First-principles data

Ta-Mo compound Ta3Mo (Pmma), (001) surface plane, 9.2 Å thick film; r²SCAN+SOC; N(E) within ~0.2 eV of EF 1.050 states/eV per atom
gold antimonide Au2Sb (P63/mmc); r²SCAN+SOC; N(E) within ~0.2 eV of EF 0.325 states/eV per atom
Rh2ZnGe (Fm-3m), (110) surface, 4.2 Å film; DFT (PBEsol); N(E) within ~0.2 eV of EF 0.545 states/eV per atom
Ta-Co compound TaCo5 (Cmmm); DFT-LDA; N(E) within ~0.2 eV of EF 1.156 states/eV per atom; electron spin polarization in an energy window around EF -36.68 %; maximum site-projected spin moment 1.150 Bohr magnetons
Co-Pt compound CoPt2 (I4/mmm), (110) surface plane, 3.8 Å thick film; HSE03; N(E) within ~0.2 eV of EF 0.442 states/eV per atom; electron spin polarization in an energy window around EF -27.25 %; maximum site-projected spin moment 2.564 Bohr magnetons
V-Au compound V6Au (R-3), (10-10) surface plane, 6.4 Å thick film; r²SCAN+D3(BJ)-ATM+SOC; N(E) within ~0.2 eV of EF 1.174 states/eV per atom
hafnium titanium nitride Hf4TiN5 (I4/m); r²SCAN+D3(BJ); N(E) within ~0.2 eV of EF 0.356 states/eV per atom
Nb2Ru3Al (P4/mmm), (110) surface, 4.4 Å film; r²SCAN+D3(BJ)+SOC; N(E) within ~0.2 eV of EF 0.790 states/eV per atom
V-Sn compound VSn2, (0001)-oriented film, around 7 angstroms thick, outermost tin swapped out for lead; HSE06 hybrid DFT (remark: doubtful); N(E) within ~0.2 eV of EF 0.369 states/eV per atom; electron spin polarization in an energy window around EF -40.66 %
Au8Sn (I4/mmm), (110) surface, 12.5 Å film; PBEsol+D3(BJ)-ATM; N(E) within ~0.2 eV of EF 0.331 states/eV per atom
BaMnIrAs2 (I-4m2), (100) surface, 5.9 Å film; DFT (PBEsol) (remark: not the ground state); N(E) within ~0.2 eV of EF 0.495 states/eV per atom; electron spin polarization in an energy window around EF -28.48 %; maximum site-projected spin moment 3.347 Bohr magnetons
potassium manganese telluride KMnTe2 (I-4m2), (100) surface plane, 6.4 Å thick film; r2SCAN meta-GGA; N(E) within ~0.2 eV of EF 0.291 states/eV per atom; maximum site-projected spin moment 4.419 Bohr magnetons
Y2Sc3 (I4/mmm), (110) surface, 9.5 Å film; BEEF-vdW; N(E) within ~0.2 eV of EF 2.388 states/eV per atom
yttrium iron arsenide YFe4As2 (P42/mnm), (100) surface plane, 3.6 Å thick film; DFT (PBEsol); N(E) within ~0.2 eV of EF 0.903 states/eV per atom; electron spin polarization in an energy window around EF -18.31 %; maximum site-projected spin moment 2.430 Bohr magnetons
CoPt2Ge4 (C2/m), (010) surface, 8.3 Å film; HSE12; N(E) within ~0.2 eV of EF 0.270 states/eV per atom
L21 HfNi2Ga(110) surface, 8.5 Å thick film; r²SCAN+rVV10; N(E) within ~0.2 eV of EF 0.571 states/eV per atom
Mg-Y-Zn compound MgYZn (P-62m); r2SCAN meta-GGA; N(E) within ~0.2 eV of EF 0.689 states/eV per atom
Sr-Hg compound SrHg3 (P63/mmc), (0001) surface plane, 10.2 Å thick film; DFT (PBEsol) (remark: doubtful); N(E) within ~0.2 eV of EF 0.545 states/eV per atom
strontium iridium tin antimonide SrIr2SnSb (P4/nmm), (100) surface plane, 8.8 Å thick film; r²SCAN+SOC; N(E) within ~0.2 eV of EF 0.502 states/eV per atom
Sc-Ir-Cu compound Sc3Ir2Cu (P4/mmm); BEEF-vdW; N(E) within ~0.2 eV of EF 0.463 states/eV per atom
ZrPd2In (Fm-3m); DFT-LDA; N(E) within ~0.2 eV of EF 0.675 states/eV per atom; average vF 4.120 10⁵ m/s
Ti-Pt-Zn compound Ti2Pt3Zn (C2/m), (100) surface plane, 8.2 Å thick film; SOGGA; N(E) within ~0.2 eV of EF 0.689 states/eV per atom; electron spin polarization in an energy window around EF 19.48 %; maximum site-projected spin moment 0.381 Bohr magnetons
Y-Rh-Pd-Ga compound YRh2PdGa4 (R-3m), (11-20) surface plane, 8.4 Å thick film; HSE06 hybrid DFT; N(E) within ~0.2 eV of EF 0.377 states/eV per atom
YIrSi (Pnma), (010) surface, 4.2 Å film; TASK; N(E) within ~0.2 eV of EF 0.494 states/eV per atom